DFT results

vanadium nitride (VN) in P-6m2, No. 187, interstitial Cl (Cl_{i}), most stable site, Cl takes a site of N and pushes that atom out, Cl next to 6 V and 9 N, host N displaced off the lattice sites / r²SCAN / vibrational energy ħω of Cl in the fixed host (lowest of three modes): 55 meV / vibrational energy ħω of Cl in the fixed host (middle of three modes): 57 meV / vibrational energy ħω of Cl in the fixed host (highest of three modes): 57 meV
niobium carbide (NbC) in Fm-3m, No. 225, interstitial Cl (Cl_{i}), another low site, Cl takes a site of C and pushes that atom out, Cl next to 6 Nb and 13 C, host C displaced off the lattice sites, 0.10 Å from the nearest ideal C site / r²SCAN / vibrational energy ħω of Cl in the fixed host (lowest of three modes): 36 meV / vibrational energy ħω of Cl in the fixed host (middle of three modes): 38 meV / vibrational energy ħω of Cl in the fixed host (highest of three modes): 38 meV